First-principles data

Rb<sub>2</sub>KFeF<sub>6</sub> (space group Fm-3m), (111) surface plane, terminated by a half layer of K over Rb, from the bulk band edges
functional: r²SCAN+U
IP: 5.24 eV

VSiO(PO<sub>4</sub>)<sub>2</sub> (space group P4/ncc), (100) surface plane, terminated by a half layer of O over P, a half layer of O, O, O, VSiO, O, O, 2 O, P, P, 2 O and O, from the bulk band edges
functional: HSE06 hybrid DFT
electron affinity (EA): 5.77 eV

GeSi<sub>2</sub>As<sub>3</sub> (space group C2/m), Te substitutional on As, site 4i at 0.04 0 0.33, in the growth that favours it most
functional: r²SCAN+rVV10 with HSE06 band edges
remark: further charges may be stable
ΔE<sub>f</sub>(q = +1) with the Fermi energy at the VBM: 0.01 eV
ΔE<sub>f</sub>(q = -1) with the Fermi energy at the VBM: 2.37 eV

orthorhombic zinc monoarsenide, (100) surface plane, terminated by As over Zn, from the bulk band edges
functional: r2SCAN meta-GGA
IP: 5.03 eV

CaIn2 (space group P63/mmc), (10-12) surface, ending in In over In and 2 Ca
functional: r2SCAN meta-GGA
electron work function: 3.46 eV

YMoC2 (space group Pnma), dilute Se solute
functional: r2SCAN meta-GGA
remark: it replaces C
solution energy at the solubility limit: 3.33 eV
volume difference relative to the pure host: 14.1 Å³ per solute atom

CaGa<sub>2</sub>As<sub>2</sub> (space group R-3m), Te substitutional on As
functional: HSE06 hybrid DFT
(0/+) CTL above the VBM: 0.39 eV
(0/+) CTL below the CBM: 0.01 eV

C54 TiSi2 (space group Fddd), dilute B solute on Si's site
functional: r2SCAN meta-GGA
remark: with a chemical potential of 0.0 eV for the replaced atom
impurity solution energy relative to its pure element: 1.78 eV

double perovskite barium indium niobate, Ba vacancy defect
functional: HSE06 hybrid DFT
(2−/0) CTL above the VBM: 0.66 eV
(2−/0) CTL below the CBM: 4.46 eV

La<sub>4</sub>SiO<sub>8</sub> (space group Pnma), N substitutional on O, site 4c at 0.34 0.25 0.76
functional: r²SCAN with HSE06 band edges
spectral width of the emission at T = 300 K (e⁻ capture, initial q = 0): 0.63 eV

yttrium pentaphosphide (YP<sub>5</sub>) (space group P2<sub>1</sub>/m), (100) surface plane, terminated by a half layer of Y over 3 P, from the bulk band edges
functional: r2SCAN meta-GGA
electron affinity (EA): 4.30 eV

barium iron tantalate (Ba<sub>2</sub>FeTaO<sub>6</sub>) (space group Fm-3m), (111) surface plane, terminated by a half layer of Fe over BaO<sub>3</sub>, from the bulk band edges
functional: HSE06 hybrid DFT
electron affinity (EA): 1.49 eV